According to hybrid DFT (HSE06), the (11-20) surface of TaWMo2C4 (P3m1) (7.3 Å film) has a density of states within about 0.2 eV of the Fermi energy of 0.406 states/eV per atom.